Simulation summary

With LDA on r2SCAN+rVV10 geometries, we obtain for Zr substituting for Al at the 180° domain wall on (21-30) in wurtzite AlN (IDB*-type boundary kinked every 2½ cells, advancing by displacement of its kinks, defect in the +1 charge state, 82 Å² of wall per defect) (remark: not checked against measurements; uncorrected for its images' field, which can attract the wall) an E<sub>bind</sub> (defect–wall, positive when attractive) of 0.079 eV and an abs(E<sub>domain</sub> 1 − E<sub>domain</sub> 2) of the defect of 0.000 eV.
Calculations on a vacancy of N at the 180° domain wall on (21-30) in wurtzite GaN (an IDB* with a kink every 2½ cells, whose step moves those kinks, charge +1, one defect per 87 Å² of wall) with PBEsol on r2SCAN+rVV10 geometries (remark: not checked against measurements; uncorrected for its images' field, which can attract the wall) yield an E<sub>bind</sub> (defect–wall, positive when attractive) of 0.286 eV and an abs(E<sub>domain</sub> 1 − E<sub>domain</sub> 2) of the defect of 0.001 eV.
Calculations on H in place of O at the 180° domain wall on (010) in polar orthorhombic (Pca21) HfO2 (with the tetragonal pattern kept and the polar layers in register, charge +1, defect at (0.25, 0.25, 0.25) of the non-polar parent's cell, 4-fold O site, one defect per 53 Å² of wall) with LDA on r2SCAN+rVV10 geometries (remark: not checked against measurements; uncorrected for its images' field, which can attract the wall) yield an E<sub>bind</sub> (defect–wall, positive when attractive) of 0.439 eV and an abs(E<sub>domain</sub> 1 − E<sub>domain</sub> 2) of the defect of 0.001 eV.
Calculations on La substituting for Zr paired with an O vacancy at the 180° domain wall on (100) in polar orthorhombic (Pca2₁) ZrO<sub>2</sub> (with the tetragonal pattern reversed and the polar layers in register, charge +1, defect at (0, 0, 0) and (0.25, -0.25, 0.25) of the non-polar parent's cell, 3-fold O site, one defect per 51 Å² of wall) with r2SCAN+rVV10 (remark: not checked against measurements; the wall slides freely from some places; uncorrected for its images' field, which can attract the wall) yield an E<sub>bind</sub> (defect–wall, positive when attractive) of 1.356 eV.
Calculations on Hf substituting for Al at the 180° domain wall on (21-30) in wurtzite AlN (-2% biaxial basal-plane strain, IDB* whose step shifts kinks spaced 2½ cells apart, defect in charge state +1, 81 Å² of boundary per defect) with r2SCAN on r2SCAN+rVV10 geometries (remark: not checked against measurements; uncorrected for its images' field, which can attract the wall) yield an E<sub>bind</sub> (defect–wall, positive when attractive) of 0.015 eV and an abs(E<sub>domain</sub> 1 − E<sub>domain</sub> 2) of the defect of 0.000 eV.
Calculations on a dopant–vacancy pair (La on the Hf site, O vacancy) at the head-to-tail 90° (011) domain wall in the Pca21 phase of Hf<sub>0.5</sub>Zr<sub>0.5</sub>O<sub>2</sub> (a twin that exchanges b and c, by the operation (a,c,b), cations ordered in planes that alternate along a, charge +1, defect at (0, 0, 0) and (0.25, -0.25, -0.25) of the non-polar parent's cell, 3-fold O site, one defect per 75 Å² of wall) with r2SCAN on r2SCAN+rVV10 geometries (remark: not checked against measurements; the periodic cell distorts the wall's potential step; the wall slides freely from some places; uncorrected for its images' field, which can attract the wall) yield an E<sub>bind</sub> (defect–wall, positive when attractive) of 0.569 eV.
With r2SCAN on r2SCAN+rVV10 geometries, we obtain for Nb replacing Ti at the 180° (100) DW in tetragonal-phase PbTiO<sub>3</sub> (biaxially clamped to SrTiO<sub>3</sub> along a and b, defect charge state +1, located at (0.5, 0.5, 0.5) of the paraelectric parent cell, periodic wall area 65 Å² per defect) (remark: not checked against measurements; uncorrected for its images' field, which can attract the wall) an E<sub>bind</sub> (defect–wall, positive when attractive) of 0.029 eV and an abs(E<sub>domain</sub> 1 − E<sub>domain</sub> 2) of the defect of 0.000 eV.
Calculations on substitutional Sc_Hf defect at the (100) 180° domain wall of Pca2_1 HfO<sub>2</sub> (defect at (0, 0, 0) of the nonpolar prototype cell, charge state -1, one per 51 Å² of a wall that preserves the tetragonal pattern and polar-layer registry) with PBEsol on r2SCAN+rVV10 geometries (remark: not checked against measurements; the fixed cell favours places midway through a step; uncorrected for its images' field, which can attract the wall) yield an E<sub>bind</sub> (defect–wall, positive when attractive) of 0.018 eV.
Calculations on substitutional Ce_Zr defect at the (010) 180° domain wall of Pca2_1 ZrO<sub>2</sub> (defect at (0, 0, 0) of the nonpolar prototype cell, charge state 0, one per 54 Å² of a wall that preserves the tetragonal pattern and polar-layer registry) with PBEsol on r2SCAN+rVV10 geometries (remark: not checked against measurements) yield an E<sub>bind</sub> (defect–wall, positive when attractive) of 0.281 eV and an abs(E<sub>domain</sub> 1 − E<sub>domain</sub> 2) of the defect of 0.001 eV.
Calculations on a pair of B and Sc atoms, each substituting for Al, at the 180° domain wall on the (10-10) plane of wurtzite AlN (zigzag-type inversion domain wall (IDB*), charge 0, defect occupying (0.333, 0.667, 0) and (-0.667, -0.333, 0) of the non-polar reference cell, one per 93 Å² of wall) with LDA on r2SCAN+rVV10 geometries (remark: not checked against measurements) yield an E<sub>bind</sub> (defect–wall, positive when attractive) of 0.181 eV and an abs(E<sub>domain</sub> 1 − E<sub>domain</sub> 2) of the defect of 0.000 eV.
With LDA on r2SCAN+rVV10 geometries, we obtain for a vacancy of O at the 180° domain wall on (11-20) in R3c LiNbO3 (Y-type wall, q = +2, defect at (0.625, 0.875, 0.25) in the rhombohedral cell of the paraelectric parent, 82 Å² of wall per defect) (remark: not checked against measurements; uncorrected for its images' field, which can attract the wall) an E<sub>bind</sub> (defect–wall, positive when attractive) of 0.156 eV and an abs(E<sub>domain</sub> 1 − E<sub>domain</sub> 2) of the defect of 0.017 eV.
Calculations on C substituting for N at the 180° domain wall on (10-10) in wurtzite AlN (IDB*-type inversion domain wall (zigzag), defect in the -1 charge state, areal defect density 1/185 Å⁻²) with r2SCAN on r2SCAN+rVV10 geometries (remark: not checked against measurements; uncorrected for its images' field, which can attract the wall) yield an E<sub>bind</sub> (defect–wall, positive when attractive) of 0.033 eV and an abs(E<sub>domain</sub> 1 − E<sub>domain</sub> 2) of the defect of 0.000 eV.